| Formula | Symmetry | Theory | Enthalpy of formation [eV atom⁻¹] |
|---|---|---|---|
| Hf2NiGa3 | R-3m | GGA-PBEsol | -0.53 |